DFT results

With DFT (r2SCAN), we obtain for Ir₂Mg₂Si (space group #12) an electronic DOS in a window of about ±0.4 eV centered on the Fermi energy of 0.386 states/eV per atom.
Calculations on Pt substituting for Zr (3-fold site) in hexagonal ZrO (space group P-62m) (11.1% Pt) with DFT (r2SCAN) yield an electronic DOS in a window of about ±0.4 eV centered on the Fermi energy of 0.209 states/eV per atom.
Calculations on NiZr₆Si₅ (space group #2) (far pair) with hybrid DFT (HSE06) yield an electronic DOS in a window of about ±0.4 eV centered on the Fermi energy of 0.414 states/eV per atom.
With DFT (PBEsol), we obtain for Sn_In in InZr₂C (space group #166) (1 in 7) an electronic DOS in a window of about ±0.4 eV centered on the Fermi energy of 0.328 states/eV per atom.
Calculations on Zn_Mg (site 1 of 5) in BiIn₃Mg₁₂ (space group #123) (1 in 24) with HSEsol (remark: doubtful) yield an electronic DOS in a window of about ±0.4 eV centered on the Fermi energy of 0.323 states/eV per atom.
With DFT (r2SCAN), we obtain for Ni₂CoFeB₂ (space group #8) an electronic DOS in a window of about ±0.4 eV centered on the Fermi energy of 0.671 states/eV per atom, a spin polarization around the Fermi energy of -60.30 % and a largest local spin magnetic moment μ_spin of 2.570 Bohr magnetons.
Calculations on Cu_Ni (site 1 of 3) in Ni₇Co (space group #187) (1 in 21) with v2-sregTM yield an electronic DOS in a window of about ±0.4 eV centered on the Fermi energy of 1.353 states/eV per atom, a spin polarization around the Fermi energy of -73.15 %, a total spin magnetic moment of the cell of 18.38 Bohr magnetons and a largest local spin magnetic moment μ_spin of 1.860 Bohr magnetons.
Calculations on Ni₂Pd₉Te (space group #123) with DFT (PBEsol) yield an electronic DOS in a window of about ±0.4 eV centered on the Fermi energy of 1.339 states/eV per atom, a spin polarization around the Fermi energy of -29.09 % and a largest local spin magnetic moment μ_spin of 0.704 Bohr magnetons.
With sX-LDA, we obtain for Al_Nb⁰ in Al₃Cu₃NbTa (space group #99) (32-atom cell) an electronic DOS in a window of about ±0.4 eV centered on the Fermi energy of 0.396 states/eV per atom.
With TM, we obtain for Bᵢ⁰ in VTi₃C₂N₂ (space group #8) (32-atom cell) an electronic DOS in a window of about ±0.4 eV centered on the Fermi energy of 0.376 states/eV per atom.
Calculations on B_N in Mo₂ZrN₃ (space group #193) (16.7% B) with DFT (PBEsol) yield an electronic DOS in a window of about ±0.4 eV centered on the Fermi energy of 0.344 states/eV per atom.
With HSEsol, we obtain for Sc_Ga⁰ in GaCoSc₂ (space group #225) (32-atom cell) (remark: not the ground state) an electronic DOS in a window of about ±0.4 eV centered on the Fermi energy of 0.410 states/eV per atom, a spin polarization around the Fermi energy of 2.32 %, a total spin magnetic moment of the cell of 7.53 Bohr magnetons and a largest local spin magnetic moment μ_spin of 1.854 Bohr magnetons.
Calculations on AlGa₄La₅ (space group #123) with DFT (LDA) yield an electronic DOS in a window of about ±0.4 eV centered on the Fermi energy of 0.656 states/eV per atom.
Calculations on V_Nb⁰ in SnNb₂ (space group #139) (27-atom cell) with DFT (r2SCAN) yield an electronic DOS in a window of about ±0.4 eV centered on the Fermi energy of 0.548 states/eV per atom.
With DFT (LDA), we obtain for In₄Au₃Sb₂ (space group #156) (remark: doubtful) an electronic DOS in a window of about ±0.4 eV centered on the Fermi energy of 0.352 states/eV per atom.
Calculations on Al₃LaSi (space group #107) with DFT (LDA) yield an electronic DOS in a window of about ±0.4 eV centered on the Fermi energy of 0.470 states/eV per atom.
Calculations on a neutral B interstitial in Sr2Zn4AlGe3 (space group P-4m2) (30-atom cell) with BEEF-vdW yield an electronic DOS in a window of about ±0.4 eV centered on the Fermi energy of 0.238 states/eV per atom.
Calculations on Ge_Si (next to 2 Pd, 4 Pt and 2 Si) in PdPtSi₂ (space group #26) (25% Ge) with DFT (LDA) yield an electronic DOS in a window of about ±0.4 eV centered on the Fermi energy of 0.269 states/eV per atom.
Calculations on Ni_Co⁰ in NiCo₄Nb (space group #216) (24-atom cell) with hybrid DFT (HSE06) yield an electronic DOS in a window of about ±0.4 eV centered on the Fermi energy of 0.404 states/eV per atom, a spin polarization around the Fermi energy of -31.51 %, a total spin magnetic moment of the cell of 26.61 Bohr magnetons and a largest local spin magnetic moment μ_spin of 2.148 Bohr magnetons.
With DFT (r2SCAN), we obtain for Li_Ag (next to 9 Ag and 1 Sc) in Ag₅Sc (space group #123) (1 in 20) an electronic DOS in a window of about ±0.4 eV centered on the Fermi energy of 0.415 states/eV per atom.
With DFT (LDA), we obtain for Ti₂TaC₂Si (space group #164) an electronic DOS in a window of about ±0.4 eV centered on the Fermi energy of 0.286 states/eV per atom.
With DFT (PBEsol), we obtain for Hᵢ⁰ in Ag₂LaSrGe₂ (space group #164) (24-atom cell) an electronic DOS in a window of about ±0.4 eV centered on the Fermi energy of 0.518 states/eV per atom.
Calculations on In2ScPd3 (space group P4/mmm) with DFT (r2SCAN) yield an electronic DOS in a window of about ±0.4 eV centered on the Fermi energy of 0.423 states/eV per atom.
With HSE06+D3(BJ), we obtain for P_Te (site 6 of 7) in TiZr₃SeTe₇ (space group #156) (1 in 21) an electronic DOS in a window of about ±0.4 eV centered on the Fermi energy of 0.220 states/eV per atom.